- tetragonal Co3La4O10: r2SCAN meta-GGA ρ_calc 7.21 g/cm3, signed distance to the hull of all other phases (positive above) 32 meV/atom, cohesive energy (E_coh) 6.13 eV atom⁻¹, DOS(EF) 0.28 per eV per atom
- FeCsF4 (Cmcm, #63): DFT (PBE) ρ_calc 3.49 g/cm3, signed distance to the hull of all other phases (positive above) 18 meV/atom, cohesive energy (E_coh) 4.15 eV atom⁻¹
- Cs3VO8C (Cm, #8): r2SCAN+rVV10 ρ_calc 4.11 g/cm3, signed distance to the hull of all other phases (positive above) 45 meV/atom, cohesive energy (E_coh) 4.76 eV atom⁻¹
- Ge2Si7Cl (R-3m): r2SCAN+rVV10 ρ_calc 2.91 g/cm3, signed distance to the hull of all other phases (positive above) 27 meV/atom